- CsK3BeBi2 (R3m, rhombohedral): PET-OMat-S (machine-learned potential) average volume per atom 46.1 A^3/atom
- MgCdZn2Se2S2 (C2, monoclinic): HSE06 hybrid DFT average volume per atom 23.6 A^3/atom
- ZrS3 (P21/m), +1.5% uniaxial strain along [100]: HSE06+D3(BJ) average volume per atom 19.9 A^3/atom
- CdTl4Sb4S (R3m, rhombohedral): PET-MAD-S 1.6 (machine-learned potential) average volume per atom 35.1 A^3/atom
- SiGe7 (R3, rhombohedral): PET-OMat-S (machine-learned potential) average volume per atom 21.3 A^3/atom
- Ag2CdSiSeTe3 (Cm): r²SCAN+rVV10+SOC average volume per atom 29.4 A^3/atom
- MnAl2 (P4/mmm): rev-vdW-DF2 (remark: doubtful: the cell isn't fully relaxed) average volume per atom 15.5 A^3/atom
- Ti3Ir2Pt (P4/mmm, tetragonal): r2SCAN meta-GGA average volume per atom 15.1 A^3/atom
- L12 NbRu3: PET-OMat-S (machine-learned potential) average volume per atom 14.8 A^3/atom
- CaRu2Ga3 (P6/mmm): MS2 average volume per atom 17.2 A^3/atom
- MgZn4Se3Te2 (R3m, rhombohedral): DFT-LDA average volume per atom 24.9 A^3/atom
- TiVGe (I4/mmm, tetragonal): GGA-PBEsol average volume per atom 14.6 A^3/atom